Calculated properties

Within PET-OMat-S (machine-learned potential), a Mo atom occupying a Ta lattice site (site 2 of 2) in orthorhombic IrTa in Pmma (1 in 12) is found to have a substitutional energy of 0.41 eV.